First-principles data

Calculations on HfSn<sub>5</sub>Se<sub>12</sub> (space group C2, no. 5) with DFT (PBEsol) (remark: doubtful: the cell and its end members may not have kept one structure) yield a mixing enthalpy with respect to Fdd2 SnSe<sub>2</sub> and Fdd2 HfSe<sub>2</sub> of 48.20 meV atom⁻¹.